Calculated properties

With VASP (PBE), we obtain for Cu on Rh(100), at 390 K and 0.3 ML/s a terrace diffusion barrier of 0.561 eV, a migration barrier over a descending step of 0.402 eV, a log₁₀ of the island density N in cm⁻² of 12.52, an exposed seed fraction at a nominal coverage of 1 ML of 7.47 % and a proportion of atoms entering the seed by place exchange of 0.0 %.
With VASP (PBE), we obtain for Cu deposited at 470 K and 0.2 ML/s on Pd(100) under −2% strain a terrace diffusion barrier of 0.631 eV, a migration barrier over a descending step of 0.490 eV, a log₁₀ of the island density N in cm⁻² of 11.96, an exposed seed fraction at a nominal coverage of 1 ML of 0.514 % and a proportion of atoms entering the seed by place exchange of 0.5 %.
Calculations on Rh on Rh(100), at 535 K and 0.1 ML/s with GGA-PBE yield a terrace diffusion barrier of 0.912 eV and a migration barrier over a descending step of 1.21 eV.
With VASP (PBE), we obtain for silver deposited on the (100) surface of palladium at 210 K and 0.001 monolayers per second a terrace diffusion barrier of 0.474 eV, a migration barrier over a descending step of 0.469 eV, a log₁₀ of the island density N in cm⁻² of 12.92, an exposed seed fraction at a nominal coverage of 1 ML of 23.2 % and a proportion of atoms entering the seed by place exchange of 0.0 %.